With r2SCAN, we obtain for Li2C in C2/m a theoretical density of 1.45 g/cm³, an energy above the lowest-energy combination of other phases of 141 meV/atom, an E_coh of 3.53 eV per atom and a density of states at the Fermi level of 0.16 per eV per atom.
With r2SCAN+rVV10, we obtain for SnTe2S6 in Pa-3 a net magnetic moment μ of 0.0 Bohr magnetons per atom.
Calculations on Na3TaS4 in P-421c with PBE yield a volume of 24 Å^3/atom.
With r2SCAN, we obtain for Co2S3 in C2/m a net magnetic moment μ of 0.0 Bohr magnetons per atom.
Calculations on Cu2HgAlS4 in I-42m with r2SCAN yield a net magnetic moment μ of 0.0 Bohr magnetons per atom.
With r2SCAN+rVV10, we obtain for Mn(NH2)2 in C2/c a theoretical density of 2.32 g/cm³ and an E_coh of 3.58 eV per atom.
With DD-RSH-CAM with spin-orbit coupling, we obtain for Ba2LaBiO6 in Fm-3m a theoretical DD-RSH-CAM minimum direct gap minus fundamental gap of 0.55 eV.
Calculations on Li5Ga2Al3O10 in R3m with r2SCAN yield a theoretical density of 4.12 g/cm³, an energy above the lowest-energy combination of other phases of 40 meV/atom and an E_coh of 5.26 eV per atom.
Calculations on Ce(CO3)F in P-62m with r2SCAN yield a theoretical minimum vertical gap between the valence and conduction bands of 0.96 eV.
Calculations on NaLi(N3)2 in P-1 with r2SCAN yield a volume of 12 Å^3/atom.
Calculations on ScCo2B2 in I4/mmm with r2SCAN yield a net magnetic moment μ of 0.0 Bohr magnetons per atom.
Calculations on Al2O2BrCl in Pmm2 with HSE06 yield a theoretical E_gap of 5.6 eV.